Calculated properties

Formula  Symmetry  Theory  ΔH_mix relative to BeZn3S4 (I-42m) and BeMg3S4 (I-42m) [meV atom⁻¹]
monoclinic ZnMg2BeS4  C2  SOGGA11  0.065